DFT results

Ir_Ti in Al₃Ti(110) (Al-terminated, site depth 4.0 Å) by rev-vdW-DF2 (remark: this method missed its lab check on pure metals) -> formation energy of substitutional Ir on the Ti site (referenced to the elemental solids) -0.29 eV
β-Si₃N₄(0001) functionalized with NH₂ at 6.0/nm² and NH at 6.0/nm², band of the scissor of CH2 bonded to C and Ru (mixed with the antisymmetric deformation of CH3 bonded to C; 2 modes per cell) at the reacting site after the step Ru(dmbd)(CO)3 → Ru(dmbd)(CO)2* + CO (dmbd = 2,3-dimethylbutadiene), 1.5 nm² cell by r2SCAN+rVV10 (remark: such values missed their lab check in r2SCAN+rVV10; the product may have lower forms) -> intensity-weighted average harmonic wavenumber 1486 cm-1
cyclo-C(CCH₂)CCHCHCH/CoSi₂(110) (Co/Si termination) by optB88-vdW//rev-vdW-DF2 (remark: the same calculation in rev-vdW-DF2 missed its lab check) -> formation energy with CH₄(g) and H₂(g) as reference states 7.41 eV
clean Mo(110) surface, C atom (in C14H20HfO; bonded to H and 2 C, and to 2 Mo of the surface; one of 3 alike) of reacted Hf(MeCp)2Me(OMe) (rearranged), coverage 0.65 per nm² by r2SCAN on r2SCAN+rVV10 geometries (remark: other products may be lower) -> Bader effective charge of carbon in the ground state -0.29 e, atoms-in-molecules (AIM) charge on C with the core vacancy present and its charge counted -1.21 e, Bader electrons gained by the adsorbate upon core-hole creation (overestimates the charge transfer) 0.81, CLS_max − CLS_min for C 1s over like atoms (initial state) 0.15 eV
a-InGaZnO₄ obtained at a quenching rate of 3 K ps⁻¹, O atom (neighbours In at 2.06 Å (which has 5 O), Zn at 2.07 Å (5 O), In at 2.19 Å (6 O), In at 2.55 Å (6 O)), defect-free, quenched sample 6, 1 eV broadening, energy scale calibrated to ZnO's measured peak by r2SCAN with half a core hole (remark: such values missed their lab check; a learned potential made the glass) -> O K-edge absorption onset at a cross section of 0.25 Mb 531.30 eV, normalized first moment of the O K-edge XAS spectrum over 528–548 eV 538.32 eV, energy position of peak 1 of 4 in the O K-edge X-ray absorption near-edge structure 534.1 eV, energy position of oxygen K-edge XANES peak 2 of 4 536.6 eV, position of the 3rd of 4 oxygen K-edge X-ray absorption peaks 542.6 eV, 4th peak energy in O K-XANES (of 4 peaks) 544.2 eV
C-doped AlSb (F-43m, 6.25% of Al sites substituted, 1.1×10²¹ cm⁻³), periodic array of neutral dopants, at the undoped r2SCAN+rVV10 lattice, no spin-orbit coupling by DFT (r2SCAN) (remark: not checked against measurements) -> computed doped-minus-undoped band gap difference using the host-like band edges -0.015 eV
Q³ α-cristobalite SiO₂(101) surface (4.9 SiOH nm⁻²), band of the symmetric C-H stretch of CH3 bonded to Si (3 modes per cell) at the reacting site before the step O-SiMe3* + SiH2(NEt2)2 → O-SiH2(NEt2)* + SiMe3(NEt2) (earlier: SiMe3(NMe2) binds at O-H and loses NMe2 as HNMe2), 1.6 nm² cell by DFT-PBEsol (remark: such values missed their lab check in r2SCAN+rVV10) -> intensity-weighted average harmonic wavenumber 2945 cm-1
WS2 (space group P63/mmc), 2H polytype, in tension along [0001], other stresses relaxed by r2SCAN+rVV10 -> stiffness of the softest long-wavelength acoustic mode at a tensile strain of 7.5% 3.9 GPa
wurtzite AlN (space group #186), Y substitutional on Al, net spin 1 μB at charge +1 and 0 μB at charge 0 by HISS (remark: such values missed their lab check) -> E_em^vert (e⁻ capture, initial q = +1) 5.20 eV, vertical optical ionization energy, hole to the valence band, initial charge state +1 1.42 eV
P on Si's site with added H near the interface of nitrided SiO2 on the polar faces of 4H-SiC, 0.7 Å into the 4H-SiC from interface 1, the Si face, (0001), of 4H-SiC against nitrided SiO2 by HISS (remark: one site in one model; its depth differs with its charge; not checked against measurements) -> energy released on binding a free H atom, with the defect in charge state +1 both before and after 1.17 eV
α-AlF3(01-12) at its sixfold site, reaction AlBr* + F* + HBr(g) → AlBr2* + HF(g) at a top Al atom (originally bonded to 6 F), 1.92 nm² cell by rev-vdW-DF2//r2SCAN+rVV10 (remark: not checked against measurements; a state may be metastable) -> reaction energy of the ligand's uptake 0.90 eV
amorphous Ga-Zn-O with Ga:Zn = 1:5, O atom (bonded to 4 Zn; 2.97 Å from the defect) at an O vacancy holding one H (charge +1; as H on metal; the missing O was bonded to 1 Ga and 3 Zn; nearest metals Zn at 1.9 Å, Ga at 2.0 Å, Zn at 2.0 Å, Zn at 2.4 Å and Zn at 3.1 Å) by HSE06 on r2SCAN geometries (remark: such values missed their lab check; a learned potential made the glass; the sign means little, as η is near 1) -> nuclear quadrupole coupling constant C_Q of ¹⁷O 1.46 MHz
reaction Cu(hfac)2* → Cu(CF3C(O)CC(CF3)O)(hfac)* + H* on Al-terminated θ-CuAl2(001) precovered with 2.7 C2H5 per nm², 1.83 nm² cell, hfac: hexafluoroacetylacetonate by optB88-vdW//rev-vdW-DF2 (remark: the same calculation in rev-vdW-DF2 missed its lab check on clean surfaces' barriers; the surface itself rearranges; a lower path, on which other bonds change too, may exist; further bonds break past the saddle) -> energy of the activated complex relative to the reactant in the gas phase -3.50 eV
amorphous Ga2O3, O atom (bonded to 3 Ga; 2.55 Å from the defect) at an O vacancy holding one H (charge -1; as H on metal; the missing O was bonded to 3 Ga; nearest metals Ga at 1.4 Å, Ga at 1.7 Å, Ga at 2.1 Å, Ga at 3.1 Å and Ga at 3.5 Å) by HSE06 on r2SCAN geometries (remark: such values missed their lab check; a learned potential made the glass; metals trap two of the electrons) -> nuclear quadrupole coupling constant C_Q of ¹⁷O 5.39 MHz
MgZn₇Se₈ (space group #216), C substitutional on Zn, an ordered alloy, on the 24g site with 4 Se neighbours at a mean 2.46 Å by DFT (r2SCAN) -> d_NN(C–Se) at q = +1 1.97 Å, magnitude of the C displacement from its lattice site for defect charge +1 0.51 Å, d_NN(C–Se) at q = 0 2.23 Å, magnitude of the C displacement from its lattice site for defect charge 0 0.08 Å, d_NN(C–Se) at q = -1 1.95 Å, magnitude of the C displacement from its lattice site for defect charge -1 1.37 Å
ferroelectric Pca2_1 Hf₀.₅Zr₀.₅O₂(001) film sandwiched between Mo(110) electrodes under short-circuit conditions, 8 cation planes thick, ordered alloy, bcc Mo strained to fit the film, abrupt single-domain model, polarization counted from cubic fluorite, with 1/2 O removed and 1/2 F added for each outermost cation at its top interface, at the top electrode by LDA on r2SCAN+rVV10 geometries (remark: the same calculation in r2SCAN+rVV10 missed its lab check; includes any change in the interface's bonding) -> electron barrier change ΔΦ_n upon polarization switching (away from the electrode minus toward it) -0.13 eV